First-principles data

crystal & symmetry & case & method & remark & result \\
\hline
Si3N4 & P6_3/m & isostructural with β-Si3N4, shear plane (0001), shear direction [-12-10], remaining stresses relaxed & r²SCAN & - & d_min(Si–N) at peak stress (neighbor pairs of the unstrained lattice) 1.71 angstrom; longest Si-N distance at maximum stress among pairs that are neighbours in the undeformed lattice 1.81 angstrom \\
gas-phase reaction HfCl4 + cyclo[OSiH2OSiH2OSiH2OSiH2] → Hf(OSiH2OSiH2OSiH2OSiH2Cl)Cl3 & - & second reactant: a molecular model of a siloxane ring of four Si; surface modeled: silica & ωB97M-V//ωB97X-D3(BJ) & not checked against measurements; the new group bends back onto the metal, which a surface may not allow & ΔH_r(T = 298 K) -31.4 kJ/mol; Gibbs free energy of reaction at 100 °C and 1 bar 32.7 kJ/mol; Gibbs free energy of reaction at 200 °C and 1 bar 50.3 kJ/mol; Gibbs free energy of reaction at 300 °C and 1 bar 67.7 kJ/mol; Gibbs free energy of reaction at 400 °C and 1 bar 84.9 kJ/mol \\
the aqueous cleavage of the Si-Si bond of Si(OH)3-SiH3 (a cluster model of silicon) by HCl & - & 3 further explicit waters, etchant at 1 mol/L, its parts already together, direct path with no adduct & ωB97M-V/C-PCM//B3LYP-D4 & this method missed its lab check & G_rel of the reactant complex (RC) at 25 °C, with the infinitely separated reactants set to zero 14.1 kJ/mol; activation free energy with respect to the isolated reactants at 25 °C (Si–Si scission with Si–Cl formation and 2 H transfers) 126.3 kJ/mol; G(product complex) − G(separated reactants) at 25 °C -74.7 kJ/mol \\
layer of adsorbed C2H5C5H4 on a Rh(211) slab & - & surface cell area 1.78 nm² & rev-vdW-DF2 & not checked against measurements; at best metastable in rev-vdW-DF2; a forced packing, past saturation & average formation energy per adsorbate with respect to CH4 and H2 gases, 4.5 adsorbates/nm² 6.25 eV \\
Sn2Au7Rb4 & R-3m & r²SCAN geometry & r2SCAN + Boltzmann transport with a constant mean free path & this method missed its lab check & single-band carrier concentration at 295 K from the absolute value of the mean R_H 0.486 ×10²² cm⁻³; ratio of Hall mobility to mean free path (in nm) at 295 K 2.79 cm² V⁻¹ s⁻¹ \\
interstitial hydrogen near the interfaces of SiO2 on the polar basal faces of 4H-SiC & - & 4.6 Å into the 4H-SiC from interface 1, the Si face, (0001), of 4H-SiC against SiO2, bonded to 1 C + 1 Si at charge +1, bonded to 3 Si at charge -1, Fermi level at the VBM of 4H-SiC, against H2 molecules & HISS & one site in one model; not checked against measurements & formation energy for a defect charge of +1 0.27 eV; formation energy for a defect charge of 0 2.94 eV \\
BaZrO3 perovskite & - & I4/mcm, stress-free, axes a_pc ≤ b_pc ≤ c_pc & r2SCAN+rVV10 & not checked against measurements; its symmetry isn't settled & mean metal–anion–metal bridging angle between octahedra 176.5 deg \\
pristine GaAs (110) facet & - & C atom (bonded to 2 O and C) of intact adsorbed acetic acid, coverage = 0.74/nm2 & r2SCAN ΔSCF on r2SCAN+rVV10 geometries & not checked against measurements; less sure, as electrons probably drifted into a level that the hole pulls down & C 1s CLS vs. the C site with 2 O and one C as bonded neighbors in gas-phase AcOH -1.61 eV; relaxation contribution to the C 1s chemical shift, referenced to carbon bonded to 2 O and one C in the free AcOH molecule -3.37 eV \\
monoclinic HfO2 & P2_1/c & complex formed by a F-on-O substitution and a H interstitial defect, charge -1, spin 1/2, on the O site with 3 Hf at a mean 2.08 Å, about C1 symmetry, nucleus: Hf with 7 O at 2.05 to 2.22 Å, 4.08 Å from the atom with the most spin & PBEsol on HSE06 geometries & this charge is never the stable one & Voronoi atomic spin population ρ 0.028 electrons \\
amorphous In-Zn oxide (In:Zn = 5:1) & - & O atom (bonded to 3 In and 1 Zn; 2.57 Å from the defect) at interstitial H (charge -1; as H on metal; nearest metals In at 1.9 Å, In at 1.9 Å, In at 2.1 Å, In at 3.0 Å and In at 3.2 Å) & r²SCAN & not checked against measurements; a learned potential made the glass; usually not the lowest form at this charge; without the cell's charged background, about 0.2 eV higher per unit of positive charge; with the core hole its sign may differ & ΔE_B(O 1s, initial state) with respect to the pristine-film O average 0.09 eV; initial-state oxygen 1s core-electron binding energy minus that of the same atom without the defect -0.11 eV \\
CuAl & C2/m & off-center F on Al's site, the 2d Al site, cell with β = 125° & LAK + defect scattering theory & not checked against measurements & orientationally averaged specific residual resistivity (dilute limit) 19.0 μΩ cm per at.% \\
Rh2Si & Pnma & (102) surface plane, outer planes as cut: Si/Rh/Rh/Rh at depths of 0.0/0.2/0.7/1.1 Å, axes: 5.5 × 3.9 × 7.4 Å & rev-vdW-DF2 & not checked against measurements & surface formation energy (at mid-range chemical potentials) 2.8 J/m^2; surface formation energy (Si-poor limit) 2.6 J/m^2; surface formation energy (Si-rich limit) 2.9 J/m^2 \\
[HfCl(OH)2(H2O)4]⁺ cation in water & - & pentagonal bipyramidal, S = 0 & ωB97M-V/SMD//B3LYP-D4 with 12 explicit outer waters & - & net IAO charge on the outer-sphere waters 0.48 e \\
carbon-bridged OSG (SiCOH) with bridging CH2:O = 1:3 (model Si32C16O48H32) & - & reaction Si-C + H2 → Si-H + H-C of one molecule with one Si-C bond, product geometry, one site chosen for a low TS energy (before reaction: bond length 1.88 Å, Si under attack bound to 1 O and 3 C, departing C bound to 2 H and 2 Si at 107°, 108° and 117° from the bond) & r2SCAN+rVV10 & the glass is a bond-switching model & Si–C distance (attacked atom to leaving atom) 3.48 angstrom; internuclear distance r between the target silicon and the molecule's hydrogen atom that attacks it 1.47 angstrom; distance between the molecule's attacking and transferred hydrogen atoms 2.51 angstrom; C(leaving)–H(transferred) distance 1.09 angstrom \\
gas-phase ion-pair formation e⁻ + CF2=CH → CF2⁺ + CH⁻ + e⁻ & - & parent molecule: 2,2-difluorovinyl radical & ωB97M-V//ωB97X-D3(BJ) & not checked against measurements & thermodynamic threshold (T = 0 K) 14.97 eV \\
Y substituting for Zr paired with an O vacancy at the 180° domain wall on (010) in polar orthorhombic (Pca2₁) ZrO2 & - & wall conserving the tetragonal pattern and polar-layer registry, q = +1 complex involving a 3-coordinate O site, at (0, 0, 0) and (0.25, -0.25, -0.25) in the paraelectric parent cell, one per 54 Å² of wall & r2SCAN+rVV10 & the defect changes its form as the wall passes & shortest Y bond length in the preferred domain 2.18 angstrom; Q_B(Y), lower-energy domain 2.22 e \\